Q: What does r²SCAN+rVV10 give for the reaction IMe → C5H7N2* + H* (by C-H scission; IMe = 1,3-dimethylimidazol-2-ylidene) on pristine Mo(110) (1.12 nm² cell)?
A: The d_TS(C–H) of the bond cleaved in the reaction is 1.51 Å, the lower bound on the magnitude of the imaginary vibrational frequency at the transition state is 1052 cm⁻¹ and the ΔE_ZPE of the transition state with respect to the isolated reactants is -0.22 eV.